r²SCAN run on monoclinic Co2NiPt3Cu6 (C2/m, No. 12) finished: average bond length from Co to its 12 closest atoms = 2.574 Å, average bond length from Ni to its 12 closest atoms = 2.571 Å